BeCo2O3 (Imm2, #44) by AM05 => largest spin moment on one atom 2.137 μB
galena (lead(II) sulfide) (Fm-3m, #225) by GW (G0W0 from PBE) => computed band gap 0.70 eV; vs measured: band gap = 0.41 eV (bulk)
HgCaOSe (P3m1) by GGA-PBE (remark: doubtful: the gap is so narrow that the bands may be inverted) => mean electron effective mass 0.09 m_e
4H-SnS2 (P63mc) by PBE+D3(BJ) => formation energy -0.53 eV/atom; vs measured: SnS2 (P-3m1): formation enthalpy = -167 kJ/mol (298 K)
IrPt3Ge2Si2 (Pm) by PET-MAD-S 1.6 (machine-learned potential) => volume 15.7 Å³/atom
TlTi5S8 (C2/m), +1.2% biaxial strain in the (001) plane by r2SCAN meta-GGA (remark: doubtful: the average over energy may be far from the value at the Fermi level itself, and can even change the other way) => density of states within about 0.4 eV of the Fermi level 0.621 states/eV per atom
Ag2S (Cmcm), -1.5% uniaxial strain along [100] by GGA-PBE => computed band gap 1.21 eV; vs measured: unstrained Ag2S (P21/c): band gap = 1.03 eV
LuGa2AlO6 (R3, #146) by r2SCAN meta-GGA => volume 10.3 Å³/atom
MoTe2 (Pa-3) by WC (remark: doubtful: it includes the strain energy of another functional's geometry) => energy relative to the P21/m structure 350.6 meV/atom
Ruddlesden-Popper strontium orthostannate (I4/mmm, #139), +2% isotropic strain within the (100) plane by GGA-PBEsol => volume 15.2 Å³/atom
CoPdSi2 (P2_1, #4), uniaxial strain ε = -2.4% along [100] by r2SCAN meta-GGA => volume 12.2 Å³/atom
Ag3Cl2F (I4/mmm, #139) by HSE06@PBE => computed smallest direct gap 3.807 eV
Sr2InNbS6 (Pmm2, #25) by GGA-PBEsol (remark: doubtful: the gap is so narrow that the bands may be inverted) => hole mass (harmonic mean over directions) 0.713 m_e
wurtzite AlN (P63mc) by HSE06@PBE => computed smallest direct gap 5.537 eV; vs measured: band gap = 6.23 eV (300 K)
Hf3SnO8 (Amm2, #38) by HSE06@PBE => computed smallest direct gap 4.934 eV
CuAu-ordered In0.5Ga0.5P (P-4m2, #115) by DFT-LDA => density 4.625 g/cm³, mean distance to the nearest neighbour 2.398 Å, lattice constant a 3.959 Å, lattice constant c 5.646 Å, mean distance from the P site to its 4 nearest neighbours 2.433 Å
sodium bismuth sulfide (R-3m, #166), +2.25% isotropic strain within the (0001) plane by GGA-PBE => energy relative to the unstrained cell 6.688 meV/atom, mean in-plane stress, positive in tension 1.948 GPa
TaTiS3Te (P3m1, #156), at the lattice parameters of TaMoS3Te by GGA-PBEsol => computed band gap 0.00 eV
RbKNb2O6 (P4/mmm, #123), uniaxial strain ε = +1.6% along [001] by r2SCAN meta-GGA => energy relative to the unstrained cell 3.756 meV/atom, uniaxial stress, positive in tension 5.656 GPa
Ca4CI4 (I4/mmm) by r2SCAN meta-GGA => formation energy -1.19 eV/atom
Cs2SnI6 (Fm-3m) by MACE-MPA-0 (machine-learned potential) => formation energy -1.09 eV/atom
Cu6MnO8 (R-3m, #166) by GGA-PBE (remark: doubtful) => net magnetic moment 0.19 μB/atom
ordered Cs0.75Rb0.25F (Cmmm, #65) by GGA-PBE => formation energy -2.63 eV/atom
Al3P2As (P3m1) by r2SCAN meta-GGA => volume 21.3 Å³/atom
In5Al2NAs6 (Imm2) by GGA-PBEsol => volume 24.4 Å³/atom
CdHgSeTe (R3m, #160), uniaxial strain ε = +0.5% along [0001] by Stillinger-Weber (force field) => energy relative to the unstrained cell 0.148 meV/atom, uniaxial stress, positive in tension 0.308 GPa
Bi2Se3, sheet by PBE+D4 => computed smallest direct gap 1.304 eV
Pb3HfNb2O9 (Cmmm, #65), (001) in-plane biaxial strain of +1%, no out-of-plane cell relaxation by WC => density of states within about 0.4 eV of the Fermi level 0.315 states/eV per atom, energy relative to the unstrained cell 3.807 meV/atom, mean in-plane stress, positive in tension 4.311 GPa
HfNbO4 (C2/m, #12) by MACE-MPA-0 (machine-learned potential) => volume 13.6 Å³/atom
cubic zirconium dioxide by GGA-PBE => shear modulus (Hill average) 103.7 GPa, Young's modulus (Hill average) 271.5 GPa, elastic constant C11 516.5 GPa, elastic constant C12 96.60 GPa, elastic constant C44 61.98 GPa; vs measured: Young's modulus = 200 GPa (cubic, ceramic, 293 K), C11 = 410 GPa (cubic, single crystal), C12 = 110 GPa (cubic, single crystal), C44 = 60 GPa (cubic, single crystal, Y2O3-stabilised, 4-20 wt% Y2O3); ZrO2 (monoclinic, P21/c): shear modulus = 96.3 GPa (polycrystal, 298 K)
SrCaAsI (Pmm2, #25), +1% isotropic strain within the (001) plane by GGA-PBEsol => volume 43.4 Å³/atom
PtAg2H2 (Immm, #71), uniaxial strain ε = +1.5% along [010] by revTPSS => density of states within about 0.2 eV of the Fermi level 0.132 states/eV per atom